HfZn2SiO6 (space group R3) | MACE-MPA-0 (machine-learned potential) | Hill shear modulus: 28.47 GPa | polycrystalline Young's modulus (Hill): 79.49 GPa | stiffness matrix element C11: 278.9 GPa | stiffness matrix element C12: 121.6 GPa | stiffness matrix element C13: 51.58 GPa | stiffness matrix element C33: 186.5 GPa
NbLiTeO6 (space group R3) | PET-OMat-S (machine-learned potential) | Hill shear modulus: 90.11 GPa | polycrystalline Young's modulus (Hill): 213.3 GPa | stiffness matrix element C11: 216.3 GPa | stiffness matrix element C12: 21.65 GPa | stiffness matrix element C13: 77.37 GPa | stiffness matrix element C33: 241.2 GPa
AlRu2BiO6 (space group R3) | PET-OMat-S (machine-learned potential) | Hill shear modulus: 42.66 GPa | polycrystalline Young's modulus (Hill): 119.0 GPa | stiffness matrix element C11: 270.0 GPa | stiffness matrix element C12: 162.4 GPa | stiffness matrix element C13: 164.0 GPa | stiffness matrix element C33: 202.4 GPa
ordered GaSe0.875S0.125 (space group P3m1) | PET-MAD-S 1.6+D3(BJ) (machine-learned potential) | Hill shear modulus: 20.46 GPa | polycrystalline Young's modulus (Hill): 51.30 GPa | stiffness matrix element C11: 101.8 GPa | stiffness matrix element C12: 27.66 GPa | stiffness matrix element C13: 10.92 GPa | stiffness matrix element C33: 43.05 GPa
Bi2Te2ClI (space group P3m1) | PET-OMAD-S+D3(BJ) (machine-learned potential) | Hill shear modulus: 13.11 GPa | polycrystalline Young's modulus (Hill): 34.21 GPa | stiffness matrix element C11: 46.23 GPa | stiffness matrix element C12: 21.87 GPa | stiffness matrix element C13: 21.95 GPa | stiffness matrix element C33: 39.16 GPa
AgScF4 (space group R-3m) | SevenNet-0 (machine-learned potential) | Hill shear modulus: 13.01 GPa | polycrystalline Young's modulus (Hill): 36.85 GPa | stiffness matrix element C11: 100.9 GPa | stiffness matrix element C12: 81.28 GPa | stiffness matrix element C13: 52.35 GPa | stiffness matrix element C33: 95.04 GPa
zinc-blende Si0.5Ge0.5 | DFT-PBEsol | Hill shear modulus: 55.37 GPa | polycrystalline Young's modulus (Hill): 135.3 GPa | ΔE relative to P3m1: -0.84 meV atom⁻¹ | Voigt-Reuss-Hill Poisson ratio ν_VRH: 0.222 | theoretical Vickers hardness (Hv, empirical model): 8.360 GPa
Co2Al2WTi (space group C2221) | PET-OMat-S (machine-learned potential) | Hill shear modulus: 99.30 GPa | polycrystalline Young's modulus (Hill): 249.7 GPa | max. Γ phonon freq. (computed cell): 522.0 cm-1 | total energy with respect to the Imm2-ordered phase: 4.118 meV atom⁻¹